the second intermediate in the aqueous cleavage of the Si-C bond of SiF3-CH(SiH3)2 (a cluster model of SiC or SiCO) by HF2⁻, 3 further explicit waters, etchant at 1 mol/L, associative path; at this point: adduct by ωB97M-V/SMD//B3LYP-D4 => Si-C WBO (bond to leaving group) 0.64, central Si atomic charge (IAO) 1.91 e, IAO atomic charge on the departing C atom -1.28 e
first transition state in the aqueous cleavage of the Si-C bond of Si(CH2SiH3)F2-CH2SiH3 (a cluster model of SiC or SiCO) by F⁻, 3 further explicit waters, etchant at 1 mol/L, associative path; at this point: Si-F forms by ωB97M-V/SMD//B3LYP-D4 => Si-C WBO (bond to leaving group) 0.81, central Si atomic charge (IAO) 1.80 e, IAO atomic charge on the departing C atom -1.12 e, Wiberg bond index of the forming Si–F bond 0.12